- (101)-oriented BaCdO2 surface (space group P4/mmm, no. 123): DFT-r2SCAN specific surface energy 0.53 J m⁻²
- Cu5O4F (space group P-1): DFT-HSE06 mean atomic volume 12.6 A^3/atom
- Mg9Mn6V5O20 (space group I-4m2, no. 119): r²SCAN+U bulk modulus B0 170 GPa
- (01-12)-oriented TiVAs2 surface (space group P-3m1, no. 164): DFT-r2SCAN WF 4.44 eV
- AuSb4P5 (space group P2, no. 3): r²SCAN+rVV10 mass density 5.56 g/cm³, energy relative to the most stable decomposition products 47 meV atom⁻¹, cohesive energy of the solid 3.26 eV/atom, density of states at the Fermi level 0.08 per eV per atom
- (100)-oriented LiBa3RuNb4O15 surface (space group P-1, no. 2): DFT-r2SCAN (remark: may be polar) specific surface energy 0.96 J m⁻²
- VRu2B (space group P-1, no. 2): DFT-r2SCAN mass density 9.65 g/cm³, energy relative to the most stable decomposition products 63 meV atom⁻¹, cohesive energy of the solid 6.26 eV/atom, density of states at the Fermi level 0.56 per eV per atom
- LiMnMoO4F (space group C2/c, no. 15): DFT-r2SCAN maximum local moment m_max 4.11 μB, magnetization 0.00 T, energy of the lowest non-ferromagnetic order relative to the ferromagnetic state -35 meV per magnetic atom
- Sr6(O2)7 (space group C2/m, no. 12): DFT-r2SCAN mean atomic volume 15.8 A^3/atom
- Co4GeSi (space group Pmn21, no. 31), double counting: fixed, bands: pbesol, kelvin: 600: PBEsol+DMFT at 600 K with a fixed double counting, paramagnetic DMFT bandgap Eg in the PM phase 0.0 eV, DMFT mass enhancement 1.63, γ_DMFT per f.u. 33.5 mJ/(mol K²), largest long-time local moment (z component, paramagnetic DMFT) 0.33 μB, maximum DMFT instantaneous local moment √⟨m_z²⟩ 1.43 μB
- Mn2Pt2AlSi (space group P21/m), (10-1) surface: DFT-r2SCAN WF 4.53 eV
- In (indium) (space group Cmce, no. 64), treated as non-magnetic: DFT-r2SCAN mass density 6.60 g/cm³, cohesive energy of the solid 2.42 eV/atom, density of states at the Fermi level 0.219 per eV per atom [experiment: In (body-centered tetragonal, I4/mmm): cohesive energy = 2.6 eV per atom (0 K); In (face-centred tetragonal, I4/mmm): density = 7.3 g/cm³ (293.2 K)]